crystal & symmetry & system & method & remark & result \\
\hline
Sc2Mo3O12 & Pbcn & interstitial H & r2SCAN with HSE06 band edges & - & unpaired electrons (charge +1) 0.00; unpaired electrons (charge 0) 1; unpaired electrons (charge -1) 0.00 \\
MoMg$_{3}$N$_{4}$ & Pmn2$_{1}$, No. 31 & N$_\text{i}$ center & HSE06 & further charges may be stable & transition level above valence band (0/-1) 2.97 eV; transition level below conduction band (0/-1) 1.29 eV \\
C$_{2}$H$_{4}$O$_{6}$P$_{2}$Sn$_{2}$ & P2$_{1}$/c, No. 14 & (001) surface, Sn-terminated, with O, HO, H, P, C, O and Sn beneath & r2SCAN+rVV10 & - & filled surface states above valence top 0.34 eV; empty surface states below conduction bottom 1.90 eV; tensile surface stress averaged over directions -0.2 N/m \\
lead monotelluride & I4/mmm, No. 139 & - & HSE06 & - & calculated layer band gap 1.68 eV \\
pyrite-type silicon diphosphide & - & Ga in dilute solid solution & r2SCAN & it replaces Si; with a chemical potential of -0.43 eV for the replaced atom & heat of solution from its element -0.23 eV \\
Y$_{2}$Br$_{5}$ & P2$_{1}$/m, No. 11 & - & r2SCAN+rVV10 & - & layer thickness between outermost nuclei 5.09 Å; layer spacing in the crystal 6.82 Å; shortest contact between layers 3.73 Å \\
TaAgBr$_{6}$ & C2/m, No. 12 & - & r2SCAN+rVV10 & - & layer thickness between outermost nuclei 3.66 Å; layer spacing in the crystal 5.62 Å; shortest contact between layers 3.81 Å \\
YSBr & Pmmn & - & r2SCAN+rVV10 & - & volume 29 Å³ per atom \\
Zn$_{2}$Si$_{2}$AsP$_{3}$ & C2, No. 5 & Nb$_\text{Si}$ center & DD-RSH-CAM & - & transition level above valence band (+1/0) 0.56 eV; transition level below conduction band (+1/0) 1.37 eV; transition level above valence band (0/-1) 1.44 eV; transition level below conduction band (0/-1) 0.50 eV \\
In$_{2}$AgAsS$_{2}$ & I$\bar{4}$m2, No. 119 & Sn$_\text{In}$ center, growth conditions most conducive to defect formation & r2SCAN+rVV10 with HSE06 band edges & - & formation energy with Fermi level in mid gap 0.07 eV \\
Sc2MgSi2 & P4/mbm & (201) surface, ending in Si over Sc & r2SCAN & - & outer atoms move out from slab middle (Si) 0.02 Å \\
marcasite-type iron diselenide & - & Br$_\text{Se}$ center, growth conditions most conducive to defect formation & r2SCAN with HSE06 band edges & - & formation energy with Fermi level at valence band top (charge +1) 1.40 eV; formation energy with Fermi level at valence band top (charge 0) 2.25 eV; formation energy with Fermi level at valence band top (charge -1) 3.57 eV \\